With GFN1-xTB (tight binding), we obtain for a neutral vacant W site (site 2 of 2) in W3NbS6Se2 [P-6m2] (36-atom cell) a N(E) within ~0.4 eV of E_F of 0.408 states/eV per atom.

With rev-vdW-DF2, we obtain for PdPt6Mg [Fm-3m] a N(E) within ~0.4 eV of E_F of 0.988 states/eV per atom.

With DFT (r2SCAN), we obtain for PtSeTe [C2/m] a N(E) within ~0.4 eV of E_F of 0.332 states/eV per atom.

Calculations on AuFeSc2 [P4/mmm] with TM yield a N(E) within ~0.4 eV of E_F of 0.545 states/eV per atom.

With WC, we obtain for cubic GaV4S8 a N(E) within ~0.4 eV of E_F of 0.643 states/eV per atom.

Calculations on Ga-site Tl (5-fold site) in Al4Ga3CuBa2 [C222] (1 in 9) with hybrid DFT (HSE06) yield a N(E) within ~0.4 eV of E_F of 0.293 states/eV per atom.

Calculations on a neutral vacant Ga site in GaAgSr2 [P21/m] (32-atom cell) with DFT (r2SCAN) yield a N(E) within ~0.4 eV of E_F of 0.666 states/eV per atom.

Calculations on Sn-site Bi in Sn3LaBa4O12 [Im-3m] (1 in 6) with optPBE-vdW yield a N(E) within ~0.4 eV of E_F of 0.537 states/eV per atom.